Computed values

Within the study of a defect in HSE06 (with r2SCAN+rVV10's lattice and size correction), the Zr(Sr) defect in Sr₂SeBr₂ [P3̄m1] is found to have a donor level below the CBM (HSE06) of 1.30 eV, a defect acceptor ionization energy EA − EV calculated with HSE06 of 3.94 eV and a deepest defect level from the nearest band edge (HSE06) of 2.03 eV.
Pd₂GaTe [P2₁/c] was studied in r2SCAN meta-GGA, where its incompressibility equals 95 GPa.
Within r2SCAN meta-GGA, CrFe₃As₄ [Pm] is found to have a shear modulus μ of 65 GPa and an E-modulus of 151 GPa.
Hf₁₀Ti₂₀N₃₉F [Amm2] (without spin polarization) was studied in r2SCAN meta-GGA, where its calculated density equals 7.62 g/cc, its energy of cohesion equals 6.74 eV per atom and its DOS(EF) equals 0.072 per eV per atom.
ordered Mg₀.₂₅Zn₀.₇₅O (230) [Pmn2₁] was studied in r2SCAN meta-GGA, where its surface formation energy equals 1.23 J/m^2.
Within r2SCAN meta-GGA, LiTbSe₂ [R3̄m] is found to have a shear modulus μ of 27 GPa and an E-modulus of 67 GPa.
Within derived from HSE06, and from the study of a defect (r2SCAN, against HSE06's band edges), the Hᵢ defect in BaZn₂O₃ [Immm] is found to have a H⁺ formation energy at the hydrogen donor level of 1.92 eV.
La2Rh4SnSb3 [P-4m2] was studied in r2SCAN meta-GGA, where its shear modulus μ equals 41 GPa and its E-modulus equals 110 GPa.
Within r2SCAN meta-GGA, the (111) surface of Ho2NiIn [Cmcm] (no spin) is found to have a surface formation energy of 1.13 J/m^2.
Within RPBE, Zr₅Sn₃O (101̄0) [P6₃/mcm] (slab: large) is found to have a RPBE-calculated hydrogen adsorption energy ΔE_H* of -0.967 eV.
Bi2Fe4O9 [Pbam] was studied in r2SCAN+rVV10, where its calculated density equals 6.52 g/cc, its formation energy with respect to competing phases equals 16 meV per atom and its energy of cohesion equals 4.95 eV per atom. In experiments on it, the density is 6530 kg/m³, or 6.53 g/cm³.
Within r2SCAN meta-GGA, Ti₈N₅ (100) [P4̄m2] is found to have a surface formation energy of 1.80 J/m^2.
Within r2SCAN meta-GGA, K2ZnO2 [Ibam] is found to have a net magnetic moment μ of 0.00 Bohr magnetons per atom.
Within r2SCAN meta-GGA, LiMgPt₂Al₂ [P3̄m1] is found to have a formation enthalpy of -0.94 eV per atom.
Within r2SCAN meta-GGA, the (121) surface of NdCu2Mn5O12 [Immm] is found to have a surface formation energy of 1.46 J/m^2.
SrCu9Zn2 [I41/amd] was studied in r2SCAN meta-GGA, where its calculated density equals 7.80 g/cc, its formation energy with respect to competing phases equals 29 meV per atom, its energy of cohesion equals 3.37 eV per atom and its DOS(EF) equals 0.32 per eV per atom.
PdSnSe₂ (101) [Pmn2₁] was studied in RPBE, where its RPBE-calculated oxygen adsorption energy ΔE_O* equals 1.48 eV, its CO adsorption energy (RPBE) equals -0.26 eV and its ΔE(*O) − ΔE(*CO) (GGA-RPBE) equals 1.738 eV.
BaScO₃ [Pm3̄m] was studied in HSE06 hybrid DFT (remark: the magnetic order is undecided), where its net magnetic moment μ equals 0.20 Bohr magnetons per atom.
The (11-23) surface of ZnIn4P4S [R3m] was studied in r2SCAN+rVV10 (remark: may be polar), where its surface formation energy equals 0.94 J/m^2.
Ga₂Si₂O₇ [P2₁/c] was studied in G₀W₀@r2SCAN (with r2SCAN's spin-orbit coupling added), where its theoretical minimum direct band gap (G0W0+SOC) equals 7.20 eV and its theoretical offset of the smallest direct gap above the band gap in G0W0 with SOC equals 0.10 eV.
The (105) surface of Sc4HfN5 [Immm] was studied in DFT (PBEsol), where its surface formation energy equals 1.46 J/m^2.
The V(Sr) (q = 0) defect in SrRhPb [Pnma] was studied in r2SCAN meta-GGA, where its total magnetic moment change ΔM upon vacancy formation equals 0.00 Bohr magnetons.
Ca₇Cu₁₆ZnS₁₆ [C2] was studied in r2SCANh, where its volume per atom equals 17.1 Å³ per atom.
Within r2SCAN meta-GGA, Mo₃Zn₃N (211) [Fd3̄m] is found to have a surface formation energy of 2.19 J/m^2.